First-principles data

[vdW-DF3-opt2] NaAs4O6Cl in P6/mmm, no. 191: enthalpy of formation = -1.37 eV atom⁻¹
[DFT-r2SCAN] scandium oxychloride in R-3m, no. 166: crystallographic density Dx = 3.17 g cm⁻³, formation energy ΔEcp relative to the most competing phases = -44 meV per atom, atomization energy per atom = 6.00 eV atom⁻¹